| formula | system | method | shortest bond length of F at its most favourable position at the domain wall [Å] | F Bader charge at the energetically favored wall site [e] | minimum bond length at F in the domain where the defect is lowest in energy [Å] | Bader charge on F in the energetically favoured domain [e] |
|---|---|---|---|---|---|---|
| F substituting for O at the 180° domain wall on (100) in ferroelectric orthorhombic (Pca2_1) Hf$_{0.5}$Zr$_{0.5}$O$_2$ | with the tetragonal pattern reversed and the polar layers in register, cations ordered in planes that alternate along c, charge +1, defect at (0.25, 0.75, 0.25) of the non-polar parent's cell, 3-fold O site, one defect per 51 Å² of wall | r2SCAN+rVV10 | 2.11 | -0.81 | 2.13 | -0.82 |
| fluorine substituted for oxygen at the head-to-tail 90° (101) domain boundary in tetragonal PbTiO$_3$ | charge +1, defect at (0, 0.5, 0.5) of the non-polar parent's cell, one defect per 89 Å² of wall | r2SCAN+rVV10 | 1.98 | -0.80 | 1.98 | -0.80 |